Calculated properties

transition-state theory on HSE06-D3(BJ)//r2SCAN+rVV10 predicts that BCl3 adsorbed on Si0.5Ge0.5(100)-(2×1):Cl (1 Cl per dimer atom) (10 Pa gas pressure, 1.22 nm² cell) (remark: not checked against measurements; one random arrangement of the alloy) has a log10 of the equilibrium fractional coverage of the molecular (non-dissociated) precursor state at 250 °C, ignoring its reactions of -9.1. PBE0-D3(BJ)/SMD//B3LYP-D4 gives H3PO4 + Sn(OH)3(OIn(OH)2(H2O)) → Sn(OH)3(OP(O)(OH)2) + In(OH)3(H2O) (aqueous phase) (un-ionized molecules at 1 M in pure water, without explicit solvation) (remark: checked against only a few measurements) a change in Gibbs energy on reaction at 25 °C of -4.5 kJ mol⁻¹. optB88-vdW//rev-vdW-DF2 predicts that the reaction Al(CH3CH(CH2)CH3)3Cl* + RuCl3* → Al(CH3CH(CH2)CH3)2Cl* + Ru(CH3CH(CH2)CH3)Cl3* on Al-terminated RuAl(100) (remark: this method puts whole depositions too far uphill; a bond is so stretched that an adsorbate may be little more than its pieces) has a reaction energy for separately adsorbed reactants and products of -0.61 eV. r2SCAN-D4//ωB97X-D3(BJ) predicts that the reaction YO(OH)(g) → Y(OH)(g) + O(g) (remark: not checked against measurements) has a D_0 of 6.64 eV. DFT (r2SCAN) predicts that the Ge_Si defect in beta-Si3N4 (total magnetic moment 0 μB for q = 0 and 1 μB for q = -1) (remark: one charge is never the lowest (negative U); this method missed its lab check) has a (0/-) CTL above the VBM of 4.92 eV and a (0/-) CTL below the CBM of 0.06 eV. RPBE on r2SCAN+rVV10 geometries gives the short-circuited Pt/PbTiO3/Pt heterostructure (tetragonal P4mm film, all layers (001)-oriented) (17 cation planes thick, ending in PbO, fcc Pt strained to fit the film, abrupt single-domain model, with Ca in place of all the outermost cations at its top interface, polarized toward the top interface) (remark: the same calculation in HSE06 missed its lab check; carriers spilled into the film in r2SCAN+rVV10, so barriers and fields reflect a pinned band edge, not the interface) an n-type Schottky barrier with polarisation pointing away from the interface of 0.91 eV, a conduction-band offset from the electrode Fermi level (P toward the interface) of -0.35 eV, a hole SBH at the interface on the tail side of the polarization vector of 0.78 eV and a depth of the valence-band maximum below the electrode Fermi level (P toward the interface) of 2.04 eV. HSE06 on r2SCAN geometries gives an O atom (neighbours Zn at 2.03 Å (which has 4 O), In at 2.12 Å (6 O), Zn at 2.16 Å (5 O), In at 2.20 Å (5 O); H at 2.27 Å; 2.27 Å from the defect) at interstitial H (charge 0; as H on metal; nearest metals Zn at 1.8 Å, Zn at 1.9 Å, In at 2.1 Å, Zn at 2.1 Å and In at 3.2 Å) in a-In–Ga–Zn–O with cation ratio In:Ga:Zn = 5:1:6 (remark: a learned potential made the glass; the structure isn't a minimum in HSE06; this form is never the stable one in HSE06) a local s spin magnetization inside the PAW sphere of 0.005 electrons and a p-projected spin density integrated over the atomic PAW sphere of 0.116 electrons. rev-vdW-DF2//r2SCAN+rVV10 gives the reaction Zr(C2H5)4* → Zr vacancy + Zr(C2H5)4(g) at a top Zr atom (originally bonded to already come out onto the surface, 6.4 Å from its site, and has 6 F) on fluorinated m-ZrO2(-111), F areal density 18.0 × 10¹⁴ cm⁻² (on a reconstructed surface, cell area 1.33 nm²) (remark: not checked against measurements; includes a rearrangement of the surface; the surface has many rebuilt forms, and lower ones may exist; the surface is metastable, as it has a lower form) an E_des(etch product) of 1.69 eV. B2GP-PLYP-D3(BJ)//ωB97X-D3(BJ) gives the reaction GaH3(NH3)(g) → GaH2(NH3)(g) + H(g) (remark: not checked against measurements) a D_0 of 3.49 eV. PBE0-D3(BJ) on r2SCAN+rVV10 geometries gives one N2 molecule in a-SiBCN containing 8 at.% H (Si28B24N54C8H10 cell) (most stable site in a single supercell, center 3.09 Å from the nearest unperturbed host atom, shortest guest–host distance d(N–H) = 2.66 Å) (remark: not checked against measurements; the glass is a bond-switching model; bonds of the glass change; for the intact gas, which may also react with the glass; counted from a lower form of the glass) a binding energy of the dissolved species in the host (free gas as zero, negative if bound) of -0.31 eV. optB88-vdW//rev-vdW-DF2 gives the reaction RhCl(CO)2* + H* → Rh(CO)2* + HCl* on Rh(111) (remark: this method puts whole depositions too far uphill) a reaction energy for separately adsorbed reactants and products of 1.28 eV. ωB97M-V//ωB97X-D3(BJ) gives the gas-phase ion-pair dissociation e⁻ + SiFCl2I → SiCl2I⁺ + F⁻ + e⁻ (remark: not checked against measurements) a thermochemical onset at 0 K of 10.67 eV. DFT (r2SCAN) gives Ir on Ti's site in rock-salt TiC (Fm-3m) (remark: not checked against measurements) a defect relaxation volume of -0.7 Å3, a rate of change of formation energy with (001) in-plane biaxial tensile strain of 16 meV/% and a dE_f/dε (uniaxial stress ∥ [100], tensile ε > 0) of 7 meV/%. r2SCAN-D4//ωB97X-D3(BJ) gives the gas-phase dissociation ZrCl2(OiPr) → ZrCl(OiPr) + Cl (remark: not checked against measurements; a ground state's spin is unsure) a D_0 of 5.40 eV. optB88-vdW//rev-vdW-DF2 gives the reaction NH3* + F* → NH2* + HF* on Al-terminated Al3Ta(110) (remark: not checked against measurements) a reaction energy for separately adsorbed reactants and products of 1.08 eV. r2SCAN on r2SCAN+rVV10 geometries gives one Ne atom in amorphous-phase Si4O5N2 (bottleneck of one supercell, Si7N2O5 ring, centered 2.11 Å from the nearest atom of the pristine host, shortest guest–host distance 2.31 Å for Ne···N) (remark: not checked against measurements; a learned potential made the glass; the barrier is only a lower bound for its path; the top is approximate, as no saddle converged) an energy barrier for permeation from the gas phase to the highest saddle point on the most favourable path through the glass of 1.07 eV and an E_TS − E_min for diffusion (TS: highest point of the easiest path through the glass, min: lowest-energy site) of 1.11 eV. r2SCAN molecular dynamics gives a recoiling Si atom in Si (Fd-3m) (bonded to 4 Si, 144-atom cell at 0 K, kicked along [-0.04 -0.73 1], 35° from pointing at a bonded neighbour, on a line that passes 0.6 Å from the Si atom 3.8 Å ahead, one trajectory after a recoil of 27.1 eV) (remark: from the last frame, without relaxing) a number of silicon vacancies remaining of 1, a number of displaced atoms remaining (interstitial, off-site or antisite) of 1, a number of replacement atoms (excluding antisites) of 2 and a final PKA displacement of 4.3 Å. DFT (r2SCAN) predicts that an O atom (bonded to 1 In, 1 Ga and 1 Zn; 3.31 Å from the defect) at an O vacancy holding one H (charge -1; as H on metal; the missing O was bonded to 2 In, 1 Ga and 1 Zn; nearest metals In at 1.3 Å, In at 2.1 Å, Ga at 2.3 Å, Zn at 2.7 Å and Ga at 3.4 Å) in amorphous InGaZnO4 (cooled at 3 K/ps) (remark: not checked against measurements; a learned potential made the glass; metals trap two of the electrons, and in HSE06 such forms are almost never as stable as charge +1; without the cell's charged background, about 0.2 eV higher per unit of positive charge; with the core hole its sign may differ) has a ΔE_B(O 1s, initial state) with respect to the pristine-film O average of 0.09 eV and an initial-state O 1s core-level binding energy shift relative to the same atom in the defect-free structure of 0.13 eV. r2SCAN ΔSCF on r2SCAN+rVV10 geometries gives a Se atom (bonded to 4 Mo of the surface) of reacted H2Se (split into Se (on Mo) and 2 × H (on Mo)) on clean Mo(110) (surface concentration Γ = 0.89 nm⁻²) (remark: not checked against measurements; other products may be lower) a ΔBE(Se 3d5/2) vs. Se bonded to 2 H in gas-phase H2Se, after adding the work function Φ of the adsorbate-free surface of -3.73 eV, an initial-state Se 3d5/2 binding energy shift (vs. Se bound to 2 H in gaseous H2Se, work function of the adsorbate-free surface added) of 0.41 eV and a screening contribution to the Se 3d5/2 binding energy shift with respect to Se bound to 2 H in gaseous H2Se, with the work function of the adsorbate-free surface added of -4.14 eV. optB88-vdW on rev-vdW-DF2 geometries gives an ordered monolayer of the carboxylic acid C7HF5O2 (R-COOH → RCOO* + ½ H2, R = pentafluorophenyl) on bare Cu(111) (2.6 molecules per nm², 1 per cell) (remark: this kind of calculation missed its lab check; such changes were mostly too negative; noisy by about 0.05 eV) a work function shift relative to the uncoated surface of 0.29 eV. binary-encounter-Bethe (BEB) theory on Hartree-Fock orbitals with an ωB97M-V threshold gives gaseous InCl(NH2)2 (name: diamidochloroindium) (remark: not checked against measurements) an electron-impact ionisation rate coefficient for Maxwellian electrons at kT = 2 eV of 2.7e-16 m³/s, an electron-impact ionisation rate coefficient for Maxwellian electrons at kT = 3 eV of 2.3e-15 m³/s, an electron-impact ionisation rate coefficient for Maxwellian electrons at kT = 5 eV of 1.5e-14 m³/s and an electron-impact ionisation rate coefficient for Maxwellian electrons at kT = 10 eV of 8.1e-14 m³/s. r2SCAN + harmonic transition-state theory on rescaled RPBE geometries and vibrations predicts that He diffusing interstitially in cubic Ni (#225) (ferromagnetic state) (remark: not checked against measurements; rough, as the barrier is comparable to kT; this functional tends to overestimate metals' moments; most of the impurity would be trapped at vacancies, so a measured diffusivity would be lower) has a base-10 logarithm of the diffusivity D (m²/s) at 100 °C of -8.8, a base-10 logarithm of the diffusivity D (m²/s) at 400 °C of -7.7, a base-10 logarithm of the diffusivity D (m²/s) at 800 °C of -7.1, a diffusion activation energy Q (from the slope of the Arrhenius plot at 400 °C) of 0.19 eV and a log10 of the diffusion pre-exponential factor D_0 (m²/s) at 400 °C of -6.3. DFT (r2SCAN) predicts that the F_N defect in GaN (charge 0, atom: Ga with 3 N at 1.99 to 2.06 Å, 2.8 Å from the defect) has a net Bader charge on Ga in the ground state of 0.99 e and a Bader charge difference Δq of Ga (defective minus pristine crystal) of -0.62 e. r2SCAN + Boltzmann transport gives ZrIr (Cmcm) (remark: this method missed its lab check) an electrical resistivity due to phonon scattering at 295 K, current along a of 7.33 uOhm cm, a b-axis phonon-limited resistivity at 295 K of 42.3 uOhm cm, a ρ_ph along the c axis at 295 K of 14.5 uOhm cm and a direction-averaged phonon-limited resistivity at 295 K of 13.1 uOhm cm.